crystal  system  functional  remark  result
SiO2/Si(110) stack  interstitial H (charge +1; 7.8 Å into the Si from the interface; nearest its centre are H at 0.0 Å, Si at 1.6 Å and Si at 1.6 Å) in a stack  PBEsol on HSE06 geometries  atoms' shifts narrowly missed their lab check; one small model of the interface  initial-state Si 2p binding-energy shift caused by the defect (mean over 2 atoms 1.6 Å from the defect's centre) 0.94 eV; initial-state Si 2p binding-energy shift caused by the defect (one atom 2.9 Å from the defect's centre) 0.35 eV; initial-state Si 2p binding-energy shift caused by the defect (mean over 2 atoms 3.0 Å from the defect's centre) 0.35 eV; initial-state Si 2p binding-energy shift caused by the defect (mean over 3 atoms 3.2 Å from the defect's centre) 0.38 eV; initial-state Si 2p binding-energy shift caused by the defect (mean over 4 atoms 3.8 Å from the defect's centre) 0.30 eV; initial-state Si 2p binding-energy shift caused by the defect (mean over 3 atoms 4.0 Å from the defect's centre) 0.29 eV
SiO2 on the polar faces of 4H-SiC  O vacancy (charge +2; 2.7 Å into the amorphous SiO2 from the interface at the Si face (0001) of 4H-SiC; nearest its centre are Si at 1.3 Å, Si at 1.4 Å and O at 2.3 Å) in a stack  PBEsol on HSE06 geometries  atoms' shifts narrowly missed their lab check; one small model of the interface  initial-state Si 2p binding-energy shift caused by the defect (one atom 1.3 Å from the defect's centre) 0.29 eV; initial-state Si 2p binding-energy shift caused by the defect (one atom 1.4 Å from the defect's centre) 0.23 eV; initial-state O 1s binding-energy shift caused by the defect (one atom 2.3 Å from the defect's centre, the 3rd highest in value of 3 sorts there) 0.46 eV; initial-state O 1s binding-energy shift caused by the defect (one atom 2.3 Å from the defect's centre, the 2nd highest in value of 3 sorts there) 0.52 eV; initial-state O 1s binding-energy shift caused by the defect (one atom 2.3 Å from the defect's centre, the highest in value of 3 sorts there) 0.65 eV; initial-state O 1s binding-energy shift caused by the defect (mean over 2 atoms 2.5 Å from the defect's centre) 0.36 eV
SiO2 over Si3N4  N dangling bond (backed by two Si) with Se in place of the N (charge -2; 3.7 Å into the amorphous Si3N4 from the interface; nearest its centre are Se at 0.0 Å, Si at 2.4 Å and Si at 2.4 Å) in a stack  PBEsol on HSE06 geometries  atoms' shifts narrowly missed their lab check; one small model of the interface; atoms move off their sites  initial-state Si 2p binding-energy shift caused by the defect (one atom 2.4 Å from the defect's centre, the lower in value of 2 sorts there) -1.44 eV; initial-state Si 2p binding-energy shift caused by the defect (one atom 2.4 Å from the defect's centre, the higher in value of 2 sorts there) -1.34 eV; initial-state Si 2p binding-energy shift caused by the defect (one atom 2.5 Å from the defect's centre) -0.41 eV; initial-state N 1s binding-energy shift caused by the defect (one atom 2.7 Å from the defect's centre, the lower in value of 2 sorts there) -2.56 eV; initial-state N 1s binding-energy shift caused by the defect (one atom 2.7 Å from the defect's centre, the higher in value of 2 sorts there) -1.44 eV; initial-state N 1s binding-energy shift caused by the defect (one atom 2.9 Å from the defect's centre) -1.79 eV
HfO2/SiO2 on strained Si0.5Ge0.5(001) with the in-plane lattice constant of Si  Si dangling bond (backed by one Ge, one O and one Si) (charge 0; spin moment 1 μB; 0.4 Å into the Si0.5Ge0.5 from the Si0.5Ge0.5/SiO2 interface at the channel's lower face; nearest its centre are Si at 0.0 Å, O at 1.6 Å and Si at 2.3 Å) in a stack  PBEsol on HSE06 geometries  atoms' shifts narrowly missed their lab check; one small model of the interface; the alloy is an ordered stand-in  initial-state Si 2p binding-energy shift caused by the defect (one atom 4.2 Å from the defect's centre) 0.01 eV; initial-state Si 2p binding-energy shift caused by the defect (one atom 4.3 Å from the defect's centre) 0.00 eV; initial-state O 1s binding-energy shift caused by the defect (one atom 4.3 Å from the defect's centre) 0.00 eV
Si4O5N2/Si(001) stack  O vacancy with added H (charge -1; 2.1 Å into the amorphous Si4O5N2 from the interface; nearest its centre are Si at 0.6 Å, O at 1.5 Å and O at 1.5 Å) in a stack  PBEsol on HSE06 geometries  atoms' shifts narrowly missed their lab check; one small model of the interface  initial-state Si 2p binding-energy shift caused by the defect (one atom 0.6 Å from the defect's centre) -0.72 eV; initial-state O 1s binding-energy shift caused by the defect (one atom 1.5 Å from the defect's centre, the lower in value of 2 sorts there) -0.31 eV; initial-state O 1s binding-energy shift caused by the defect (one atom 1.5 Å from the defect's centre, the higher in value of 2 sorts there) -0.25 eV; initial-state N 1s binding-energy shift caused by the defect (one atom 2.0 Å from the defect's centre) -0.39 eV; initial-state Si 2p binding-energy shift caused by the defect (one atom 3.0 Å from the defect's centre) -0.23 eV; initial-state Si 2p binding-energy shift caused by the defect (one atom 3.1 Å from the defect's centre) -0.28 eV
Si2N2O on Si(001)  Si dangling bond (backed by three Si) with added F (charge 0; 0.3 Å into the Si from the interface; nearest its centre are F at 0.8 Å, Si at 0.8 Å and Si at 2.7 Å) in a stack  PBEsol on HSE06 geometries  atoms' shifts narrowly missed their lab check; one small model of the interface  initial-state Si 2p binding-energy shift caused by the defect (one atom 0.8 Å from the defect's centre) 0.86 eV; initial-state Si 2p binding-energy shift caused by the defect (mean over 2 atoms 2.7 Å from the defect's centre) -0.02 eV; initial-state Si 2p binding-energy shift caused by the defect (one atom 2.8 Å from the defect's centre) -0.02 eV; initial-state O 1s binding-energy shift caused by the defect (one atom 3.0 Å from the defect's centre, the lower in value of 2 sorts there) -0.19 eV; initial-state O 1s binding-energy shift caused by the defect (one atom 3.0 Å from the defect's centre, the higher in value of 2 sorts there) -0.02 eV; initial-state Si 2p binding-energy shift caused by the defect (one atom 3.2 Å from the defect's centre) -0.06 eV
pseudomorphic Si0.5Ge0.5 on Si(001)  Ge vacancy (charge -1; spin moment 1 μB; 0.7 Å into the Si0.5Ge0.5 from the interface; nearest its centre are Ge at 2.0 Å, Ge at 2.0 Å and Si at 2.1 Å) in a stack  PBEsol on HSE06 geometries  atoms' shifts narrowly missed their lab check; one small model of the interface; includes a wider rearrangement of the stack; atoms move off their sites  initial-state Si 2p binding-energy shift caused by the defect (mean over 3 atoms 3.8 Å from the defect's centre) -0.31 eV; initial-state Si 2p binding-energy shift caused by the defect (one atom 3.9 Å from the defect's centre, the 3rd highest in value of 3 sorts there) -0.32 eV; initial-state Si 2p binding-energy shift caused by the defect (mean over 3 atoms 3.9 Å from the defect's centre, the 2nd highest in value of 3 sorts there) -0.22 eV; initial-state Si 2p binding-energy shift caused by the defect (one atom 3.9 Å from the defect's centre, the highest in value of 3 sorts there) -0.18 eV; initial-state Si 2p binding-energy shift caused by the defect (one atom 4.4 Å from the defect's centre) -0.13 eV
SiO2 on relaxed Si0.75Ge0.25(001)  Ge dangling bond (backed by two Si and one Ge) (charge 0; spin moment 1 μB; 1.4 Å into the Si0.75Ge0.25 from the interface; nearest its centre are Ge at 0.0 Å, Si at 2.4 Å and Si at 2.4 Å) in a stack  PBEsol on HSE06 geometries  atoms' shifts narrowly missed their lab check; one small model of the interface; the alloy is an ordered stand-in  initial-state Si 2p binding-energy shift caused by the defect (mean over 2 atoms 3.9 Å from the defect's centre) 0.01 eV; initial-state Si 2p binding-energy shift caused by the defect (mean over 2 atoms 4.0 Å from the defect's centre) 0.00 eV; initial-state Ge 2p binding-energy shift caused by the defect (one atom 4.0 Å from the defect's centre) 0.00 eV
Si3N4 on polar Al0.25Ga0.75N surfaces  N vacancy (charge +1; 5.3 Å into the amorphous Si3N4 from the interface at the N face (000-1) of Al0.25Ga0.75N; nearest its centre are Si at 1.4 Å, Si at 1.8 Å and N at 2.2 Å) in a stack  PBEsol on HSE06 geometries  atoms' shifts narrowly missed their lab check; one small model of the interface; includes a wider rearrangement of the stack  initial-state Si 2p binding-energy shift caused by the defect (mean over 2 atoms 3.3 Å from the defect's centre, the lower in value of 2 sorts there) -0.43 eV; initial-state Si 2p binding-energy shift caused by the defect (one atom 3.3 Å from the defect's centre, the higher in value of 2 sorts there) 0.15 eV; initial-state Si 2p binding-energy shift caused by the defect (one atom 3.4 Å from the defect's centre) -0.24 eV
SiO2 on relaxed Si0.25Ge0.75(001)  Ge dangling bond (backed by two Ge and one Si) (charge -1; 0.3 Å into the Si0.25Ge0.75 from the interface; nearest its centre are Ge at 0.0 Å, Si at 2.4 Å and Ge at 2.5 Å) in a stack  PBEsol on HSE06 geometries  atoms' shifts narrowly missed their lab check; one small model of the interface; the alloy is an ordered stand-in  initial-state Si 2p binding-energy shift caused by the defect (one atom 4.1 Å from the defect's centre) -0.34 eV; initial-state O 1s binding-energy shift caused by the defect (one atom 4.1 Å from the defect's centre) -0.25 eV; initial-state Si 2p binding-energy shift caused by the defect (one atom 4.2 Å from the defect's centre) -0.25 eV